DFT results

With PBEsol, we obtain for Al substituting for Si (site 2 of 2) in CaZrIr4Si4 [P4/mmm] (1 in 16) an average DOS within approximately ±0.4 eV of the Fermi level of 0.324 states/eV per atom.
With r²SCAN+SOC, we obtain for Ti substituting for Zr in Zr4Ru7Si6 [Im-3m] (1 in 8) an average DOS within approximately ±0.4 eV of the Fermi level of 0.599 states/eV per atom.
Calculations on Pt4PdCu7 [P-3m1] with HSE06 yield an average DOS within approximately ±0.4 eV of the Fermi level of 0.287 states/eV per atom, a G_Hill of 70.68 GPa, an E_VRH of 187.6 GPa, a single-crystal elastic constant C11 of 317.4 GPa, a single-crystal elastic constant C12 of 117.5 GPa and a single-crystal elastic constant C13 of 120.0 GPa.
Calculations on a 2D sheet of Zr3TaSe8 with GFN1-xTB (tight binding) yield an average DOS within approximately ±0.4 eV of the Fermi level of 0.577 states/eV per atom.
With optB88-vdW, we obtain for a ruthenium atom occupying a tantalum lattice site in hexagonal ditantalum nitride [P-31m] (1 in 18) an average DOS within approximately ±0.4 eV of the Fermi level of 0.433 states/eV per atom.
With HSE06, we obtain for LaCr2Si2C [P4/mmm] (remark: doubtful: a missing or small moment may come from starting with too little spin, or none) an average DOS within approximately ±0.4 eV of the Fermi level of 0.356 states/eV per atom.
Calculations on HfZrMoN3 [P-6m2] with PBEsol yield an average DOS within approximately ±0.4 eV of the Fermi level of 0.535 states/eV per atom.
With HSEsol, we obtain for Mg4Rh2AuCu [R-3m] an average DOS within approximately ±0.4 eV of the Fermi level of 0.315 states/eV per atom.
With HSE12s, we obtain for Sb substituting for Pd in TiPdGe [P-62m] (1 in 9) an average DOS within approximately ±0.4 eV of the Fermi level of 0.486 states/eV per atom.
With SOGGA11, we obtain for a neutral xenon interstitial in SrAg2Al3 [P6/mmm] (36-atom cell) an average DOS within approximately ±0.4 eV of the Fermi level of 0.302 states/eV per atom.
With r²SCAN, we obtain for a neutral Mg-on-Sn antisite in Mg3Zn2Sn [P4/mmm] (54-atom cell) an average DOS within approximately ±0.4 eV of the Fermi level of 0.330 states/eV per atom.
Calculations on a neutral oxygen interstitial in BaPdGa [P63/mmc] (24-atom cell) with r²SCAN yield an average DOS within approximately ±0.4 eV of the Fermi level of 0.670 states/eV per atom.